{"compound": "MnV4S8", "space_group": "F-43m", "method": "r2SCAN, averaged at 300 K, over all directions", "mean hole effective mass mh* [m₀]": 2.60}
{"compound": "ScGeS3", "space_group": "P-31m", "method": "r2SCAN+rVV10, without spin-orbit coupling, averaged at 300 K, over all directions", "mean hole effective mass mh* [m₀]": 1.59}
{"compound": "Na2HgGeS4", "space_group": "Pmn21", "method": "r2SCAN, averaged at 300 K, over all directions", "mean hole effective mass mh* [m₀]": 1.95}
{"compound": "KSbO(OH)4", "space_group": "P4/m", "method": "r2SCAN, averaged at 300 K, over all directions", "mean hole effective mass mh* [m₀]": 5.35}
{"compound": "PbCd2TiO6", "space_group": "R3", "method": "r2SCAN, averaged at 300 K, over all directions", "mean hole effective mass mh* [m₀]": 2.15}
{"compound": "AgInAlOF5", "space_group": "Imma", "method": "r2SCAN+rVV10, averaged at 300 K", "mean hole effective mass mh* [m₀]": 2.79}
{"compound": "LuCuZn2Te4", "space_group": "R3m", "method": "r2SCAN+rVV10, without spin-orbit coupling, averaged at 300 K, over all directions", "mean hole effective mass mh* [m₀]": 0.39}
{"compound": "CaB3O5(OH)", "space_group": "Pna21", "method": "r2SCAN, averaged at 300 K, over all directions", "mean hole effective mass mh* [m₀]": 9.03}
{"compound": "yttrium chloride", "space_group": "R-3c", "method": "r2SCAN, averaged at 300 K, over all directions", "mean hole effective mass mh* [m₀]": 4.09}
{"compound": "NaCd2InS4", "space_group": "I-42m", "method": "r2SCAN, averaged at 300 K, over all directions", "mean hole effective mass mh* [m₀]": 1.02}
{"compound": "BiHfSbO4S", "space_group": "P21/c", "method": "r2SCAN+rVV10, averaged at 300 K", "mean hole effective mass mh* [m₀]": 1.08}
{"compound": "Na4TeO5", "space_group": "P-1", "method": "r2SCAN, averaged at 300 K, over all directions", "mean hole effective mass mh* [m₀]": 19.41}
{"compound": "β-SrBr2", "space_group": "Fm-3m", "method": "r2SCAN, averaged at 300 K, over all directions", "mean hole effective mass mh* [m₀]": 0.90}
{"compound": "Sr3InAs3", "space_group": "Pnma", "method": "r2SCAN+rVV10, without spin-orbit coupling, averaged at 300 K", "mean hole effective mass mh* [m₀]": 0.52}
{"compound": "BiF3", "space_group": "R-3c", "method": "r2SCAN, averaged at 300 K, over all directions", "mean hole effective mass mh* [m₀]": 0.31}
{"compound": "Cd2AuAlS4", "space_group": "I-42m", "method": "r2SCAN, averaged at 300 K, over all directions", "mean hole effective mass mh* [m₀]": 2.27}